Formula; Symmetry; Method; Result
TaNb2Si2; P4/mbm; PET-MAD-S 1.6 (machine-learned potential); formation energy -0.71 eV per atom
InGa₃Al₂N₆; P4̄m2; PET-OMAD-S (machine-learned potential); bulk modulus 175 GPa